First-principles data

Q: What does r2SCAN+rVV10 give for the reaction N-H* + MoO2Cl2 → N-MoO2Cl* + HCl at a full inhibitor layer of CF3COOH (bound by CF3COOH + NH2* → C2O2F3* + NH3; 3.4 per nm²) on amorphous Si3N4 with 4.3 NH2 and 4.3 NH per nm² (1.16 nm² cell) (remark: one patch of a glass that a learned potential made; the slab has a lower form)?
A: The length of the reacting Mo–N bond in the transition-state structure is 2.02 Å, the length of the reacting N–H bond in the transition-state structure is 1.60 Å, the length of the reacting Mo–Cl bond in the transition-state structure is 2.91 Å and the length of the reacting H–Cl bond in the transition-state structure is 1.39 Å.